Calculated properties

## Sr3P2 (space group I-42d), at 600 K
r2SCAN+rVV10 results
third-order anharmonic force in classically sampled thermal configurations as a percent of the harmonic force: 24
percentage contribution of four-phonon processes to the scattering of heat-carrying phonons: 12
off-diagonal contribution to lattice thermal conductivity in percent: 40

## BaSrCaSeO6 (space group F-43m), at 300 K
DFT-r2SCAN results
third-order anharmonic force in classically sampled thermal configurations as a percent of the harmonic force: 11
percentage contribution of four-phonon processes to the scattering of heat-carrying phonons: 37
off-diagonal contribution to lattice thermal conductivity in percent: 18

## AsCaCu (space group No. 194), evaluated at temperature T = 600 K
DFT-r2SCAN results
third-order anharmonic force in classically sampled thermal configurations as a percent of the harmonic force: 29
percentage contribution of four-phonon processes to the scattering of heat-carrying phonons: 15
off-diagonal contribution to lattice thermal conductivity in percent: 6

## AgO8Ta3 (space group No. 72), evaluated at temperature T = 600 K
DFT-r2SCAN results
third-order anharmonic force in classically sampled thermal configurations as a percent of the harmonic force: 16
percentage contribution of four-phonon processes to the scattering of heat-carrying phonons: 18
off-diagonal contribution to lattice thermal conductivity in percent: 48